First-principles data

When Sb incorporated on the Zn sublattice (Sb_Zn) in ordered ZnSe0.25S0.75 (P-43m) (ordered alloy, at the chemical-potential limit that minimizes the defect formation energy, μ_Sb = 0 eV and μ_Zn = -1.23 eV referenced to the elements) is calculated with r2SCAN with HSE06 band edges (remark: the defect may not keep this charge in a larger cell; an unsure finite-size correction; not checked against measurements), the defect formation energy ΔH_D,q (q = +3, E_F = E_V) is -0.02 eV.

When an As interstitial defect (As_i) in zircon-type HfSiO4 is calculated with HSE06 (remark: a lower state may be missing; the host's gap may be too narrow; this method missed its lab check), the (1+/3+) charge transition level above the VBM is 3.68 eV, the (1+/3+) charge transition level below the CBM is 3.56 eV, the (1−/1+) charge transition level above the VBM is 4.15 eV, the (1−/1+) charge transition level below the CBM is 3.10 eV, the (3−/1−) charge transition level above the VBM is 5.11 eV and the (3−/1−) charge transition level below the CBM is 2.14 eV.

When Mn on Ga's site next to interstitial N in wurtzite GaN (P63mc) (charge -1, Cs symmetry, local vibrational mode: the 2nd highest of 3) is calculated with PBEsol at r2SCAN's lattice (remark: may lie within the host's longitudinal optical band), the harmonic vibrational frequency is 760 cm⁻¹.

We ran PBE0-D3(BJ)//ωB97X-D3(BJ) on the gas-phase ion-pair formation e⁻ + Cr(CO)4(PF3) → Cr(CO)3(PF3)⁻ + CO⁺ + e⁻ (remark: not checked against measurements) and found that its 0 K thermochemical threshold energy is 13.78 eV.

When an Al atom (bonded to 3 O at 1.79 to 1.94 Å; 1.6 Å from the defect's centre; 4.1 Å into the amorphous Al2O3 from the interface) at an O vacancy (charge 0; 3.0 Å into the amorphous Al2O3 from the interface) in a stack of a-ZrO2-coated a-Al2O3 is calculated with HSE06 ΔSCF (remark: atoms' shifts narrowly missed their lab check; one small model of the interface; the frozen core made Al's shifts 12% off in test molecules), the Al 2p chemical shift from the average binding energy in the bulk-like region of the amorphous Al2O3 in the absence of the defect is -1.42 eV.

When interstitial Ni in alpha-Al2O3 (R-3c) (charge -1, spin 1/2, about C1 symmetry, nucleus: Al with 5 O at 1.79 to 2.15 Å and 1 Ni at 2.18 Å, 2.18 Å from the atom with the most spin) is calculated with PBEsol on HSE06 geometries (remark: this charge is never the stable one), the e²qQ/h of ²⁷Al is -9.96 MHz and the site spin magnetisation (Voronoi-cell integration) is 0.020 electrons.

We ran HSE06 ΔSCF on r2SCAN+rVV10 geometries on a C atom (in C2H5; bonded to 2 H and C, and to Ge of the surface) of reacted ZnEt2 (split into C2H5ClZn (with Cl from the slab, on Cl) and C2H5 (on Ge)) on (2×1)-reconstructed Si0.5Ge0.5(100) with each dimer atom capped by a single Cl (surface coverage 0.82 nm⁻²) (remark: not checked against measurements; one random arrangement of the alloy; other products may be lower) and found that its C 1s core-level shift vs. C bonded to 2 H, C and Zn in gas-phase ZnEt2 is 0.07 eV.

We ran HSE06 ΔSCF on r2SCAN+rVV10 geometries on a surface Ga atom (bonded to 5 O; 1.7 Å below the adsorbate-free surface's top heavy atom) beside reacted AlMe3 (split into C2H6Al (on Ga and O) and CH3 (on Ga)) on bare β-Ga2O3(010) (coverage 0.73 per nm²) (remark: its lab check passed, but had no case like this; the surface is metastable, as it has a lower form; other products may be lower) and found that its Ga 2p3/2 core-level shift with respect to the substrate line is 0.47 eV.